When the (1 0 0) face of Cd4MgSe2Te3 [I-4m2, #119] (thickness t = 4.5 Å) is calculated with PBEsol, the calculated band gap is 1.83 eV.
We ran PBEsol on the (0 0 1) face of S-Al2CuMg (thickness t = 3.5 Å) and found that its surface energy is 1.61 J/m2.
In the lab, AsIn (zincblende, F-43m) shows an electron affinity of 4.9 eV (298 K). When the (10-10) face of wurtzite AsIn [P6_3mc, #186] (thickness t = 3.7 Å) is calculated with PBEsol, the electron affinity is 3.71 eV.
When Ge2S6Si [C2, #5] is calculated with PBEsol, the density is 3.063 g/cm³, the mean distance to the nearest neighbour is 2.182 Å, the lattice constant a is 9.835 Å, the lattice constant b is 5.864 Å, the lattice constant c is 6.876 Å and the β of the conventional cell is 91.06 °.